1. Li₅SbO₅ [C2/m, No. 12]: GGA-PBE formation energy from the elements -1.86 eV atom⁻¹
2. KNiO₂ [Cmcm, No. 63]: r2SCAN+rVV10 formation energy from the elements -1.35 eV atom⁻¹
3. Y₃VBe₂B₁₂ [Pbam, No. 55]: r2SCAN meta-GGA formation energy from the elements -0.56 eV atom⁻¹
4. CuReO₄ [C2, No. 5]: r2SCAN meta-GGA formation energy from the elements -1.40 eV atom⁻¹
5. TaCl [P6₃, No. 173], non-spin-polarized: r2SCAN+rVV10 formation energy from the elements -0.53 eV atom⁻¹
6. URhC₂ [Pmmn, No. 59], non-spin-polarized: r2SCAN meta-GGA formation energy from the elements -0.11 eV atom⁻¹
7. arsenolite (As₄O₆): r2SCAN+D4 formation energy from the elements -1.28 eV atom⁻¹; vs experiment: formation enthalpy -1313.9 kJ/mol (cubic, 298 K)
8. ErCl₃ [P6₃/mcm, No. 193]: vdW-DF3-opt2 formation energy from the elements -2.40 eV atom⁻¹; vs experiment: ErCl3 (C2/m): formation enthalpy -959.5 kJ/mol
9. Ca₂Pt₉B₆ [P6/mmm, No. 191]: r2SCAN meta-GGA formation energy from the elements -0.47 eV atom⁻¹
10. Sr₃Cr₂W₂O₁₂ [P4̄m2, No. 115]: r2SCAN meta-GGA formation energy from the elements -2.78 eV atom⁻¹
11. NaNbO₃ [R32, No. 155]: r2SCAN meta-GGA formation energy from the elements -2.61 eV atom⁻¹; vs experiment: NaNbO3 (Pbcm): formation enthalpy -1315.9 kJ/mol (298 K)
12. Cr₃VSe₂S₄ [Imm2, No. 44]: r2SCAN meta-GGA formation energy from the elements -0.97 eV atom⁻¹
13. Pa₃O₅Cl₅ [Amm2, No. 38]: r2SCAN+rVV10 formation energy from the elements -3.02 eV atom⁻¹
14. Ti₂ZnGa [P4/mmm, No. 123]: r2SCAN meta-GGA formation energy from the elements -0.42 eV atom⁻¹
15. NaSbF6 [R-3]: r2SCAN meta-GGA formation energy from the elements -2.73 eV atom⁻¹; vs experiment: NaSbF6 (Fm-3m): formation enthalpy -2060 kJ/mol (298 K)
16. CaRh₂B₂ [Fddd, No. 70]: r2SCAN meta-GGA formation energy from the elements -0.70 eV atom⁻¹
17. Li₂MgCo₃O₈ [C2/m, No. 12]: r2SCAN+U formation energy from the elements -1.54 eV atom⁻¹
18. CaGaSn [P6₃/mmc, No. 194]: r2SCAN+rVV10 formation energy from the elements -0.61 eV atom⁻¹
19. Na₂HgSnS₄ [Pmn2₁, No. 31]: GGA-PBE formation energy from the elements -0.67 eV atom⁻¹
20. ZnMn₄S₅ [Imm2, No. 44]: r2SCAN meta-GGA formation energy from the elements -1.08 eV atom⁻¹
21. Li₂CdSiO₄ [Pmn2₁, No. 31]: r2SCAN meta-GGA formation energy from the elements -2.39 eV atom⁻¹
22. Ru₂Se₃Br [R3̄, No. 148]: r2SCAN meta-GGA formation energy from the elements -0.36 eV atom⁻¹
23. Ca₂HgGe [Fm3̄m, No. 225]: r2SCAN meta-GGA formation energy from the elements -0.67 eV atom⁻¹
24. ThPaC₂ [I4₁/amd, No. 141]: r2SCAN meta-GGA formation energy from the elements -0.48 eV atom⁻¹